DFT results

formula	symmetry	case	method	remark	result
C3 Hf1 Ta2	Immm	neutral vacancy on the Ta sublattice (V(Ta)), cell size N_atoms = 30	DFT-LDA	-	average outward displacement of the defect's nearest neighbors 0.085 Å; max. displacement of host atoms 0.116 Å
(100) Mo3 Nb2 surface	C2/m	19.4 Å thick film	DFT-LDA	doubtful: it includes the strain energy of another functional's geometry	surface energy 3.3 J/m^2
As2 Ga2 Sc1 Ta1	F222	-	GGA-PBE	-	density of states N(E) averaged over approximately E_F ± 0.4 eV 0.427 states/eV per atom
C2 Ge1 Si2 Sn1	P3m1	neutral vacancy on the Sn sublattice (V(Sn)), 24-atom supercell, elemental reference states	PET-MAD-S 1.6 (machine-learned potential)	-	formation energy 4.7 eV